Computed values

In the lab, Cu (Fm-3m) shows a work function of 4.4 eV (solid, thermionic emission). At the r²SCAN level, the hcp Cu (0001) surface (6.2 Å thick film) shows a work function of 4.8 eV.
At the PBE level, a 2D form of Se₆SnTaZr shows a work function of 5.4 eV.
At the PBEsol level, the C₃NbTaTi (110) surface in I4mm (4.4 Å thick film) shows a work function of 3.5 eV.
At the LDA level, the (11-20) surface of niccolite (AsNi) (3.6 Å thick film) shows a work function of 4.9 eV.
According to r²SCAN, the O₃PdSr₂ (010) surface in Immm (6.0 Å thick film) has a work function of 3.6 eV.
According to LDA, the L12 FeNi₃ (111) surface in Pm-3m (4.0 Å thick film) has a work function of 5.0 eV.
According to LDA, a 2D form of TaTe₄W in Cm (2L) has a work function of 5.1 eV.
According to r²SCAN, the Ag₂PdSn (11-20) surface in P3m1 (6.1 Å thick film) has a work function of 4.3 eV.
At the PBE level, the IrNiSi₂ (100) surface in Pmn2₁ (5.2 Å thick film) shows a work function of 4.8 eV.
At the PBEsol level, the HfReSi (10-10) surface in P-62m (12.0 Å thick film) shows a work function of 4.3 eV.
At the r²SCAN level, the ordered Zr₀.₅Ti₀.₅Si₂ (001) surface in C2/m (14.4 Å thick film) shows a work function of 4.3 eV.
According to PBEsol+D3(BJ), the rock-salt CdSe (001) surface (14.3 Å thick film) has a work function of 5.1 eV.